| crystal | system | theory | remark | result |
|---|---|---|---|---|
| La₂O₃(0001) (hexagonal, hydroxylated, 10.0 OH/nm²) | Ta atom (in C8H24N4Ta; bonded to 4 N, and to 2 O of the surface) of the adsorbed product of the step O-H* + Ta(NMe2)5 → O-Ta(NMe2)4* + HNMe2, adsorption density 0.83 nm⁻² | r2SCAN ΔSCF on r2SCAN+rVV10 geometries | not checked against measurements; one of several forms of this termination; the surface is metastable, as it has a lower form; the product may have lower forms; a little less sure, as it converged slowly; less sure for a transition metal in a compound | Ta 4f7/2 core-level shift vs. Ta bonded to 5 N in gas-phase pentakis(dimethylamido)tantalum -1.00 eV; final-state (screening) part of the Ta 4f7/2 shift (relative to Ta bonded to 5 N in gaseous Ta(NMe2)5) -0.76 eV |
| θ-TaN(0001), with a full layer of NH in the places of the next N | Ta atom (in Cl3Ta; bonded to 3 Cl, and to 3 N of the surface) of the adsorbed product of the step N-TaCl4* + H → N-TaCl3* + HCl (earlier: TaCl5 binds at N-H and loses Cl as HCl), coverage 1.12 per nm² | RPBE ΔSCF on r2SCAN+rVV10 geometries | not checked against measurements; an idealized termination; the program warned about the relaxation's electronic state; the slab is probably too thin, so it may be 0.4 eV off; the product may have lower forms; less sure for a transition metal in a compound | EB(Ta 4f7/2) + Φ(adsorbate-free surface) − EB(Ta 4f7/2 of Ta bonded to 5 Cl in gas-phase TaCl₅) -6.38 eV |
| hydroxyl-covered wurtzite-type ZnO(0001) bearing 5.6 bridge-bonded OH groups per square nanometer | Ta atom (in Cl4Ta; bonded to 4 Cl, and to 2 O of the surface) of reacted TaCl5 (split into Cl4Ta (on O and Zn) and Cl (on Zn)), adsorption density 0.92 nm⁻² | r2SCAN ΔSCF on r2SCAN+rVV10 geometries | not checked against measurements; the slab has an unscreened polarization field; other products may be lower; less sure, as electrons probably drifted into a level that the hole pulls down; less sure for a transition metal in a compound | ΔBE(Ta 4f7/2) vs. gas-phase TaCl₅ (reference Ta bonded to 5 Cl) -4.27 eV; final-state term of ΔBE(Ta 4f7/2) vs. gas-phase TaCl₅ (reference Ta bonded to 5 Cl) -1.06 eV |
| pristine NiSi(010) in the Pnma setting with b as the smallest lattice parameter | Ta atom (bonded to 4 N) of intact adsorbed Ta(NtBu)(NEt2)3, adsorption density 0.44 nm⁻² | RPBE ΔSCF on r2SCAN+rVV10 geometries | not checked against measurements; the thin slab distorts; the surface is metastable, as it has a lower form; less sure for a transition metal in a compound | core-level Ta 4f7/2 binding-energy shift (relative to Ta bonded to 4 N in gaseous Ta(NtBu)(NEt2)3, after adding the adsorbate-free surface's work function) 0.22 eV |
| am-Ta₂O₅ with a surface OH concentration of 4.7 per nm² | Ta atom (in C12H29N3Ta; bonded to 3 N, and to 2 O of the surface) of the adsorbed product of the step O-H* + Ta(NtBu)(NEt2)3 → O-Ta(NtBu)(NEt2)2* + HNEt2, adsorption density 0.79 nm⁻² | r2SCAN ΔSCF on r2SCAN+rVV10 geometries | its lab check passed, but had no case like this; one small patch, and a learned potential made the glass; the surface is metastable, as it has a lower form; the product may have lower forms; less sure for a transition metal in a compound | Ta 4f7/2 relative binding energy (substrate line set to zero) -2.74 eV; Ta 4f7/2 core-level shift excluding final-state screening, relative to the same line of the substrate -2.78 eV; Ta 4f7/2 core-level shift from the substrate line (final-state part only) 0.04 eV |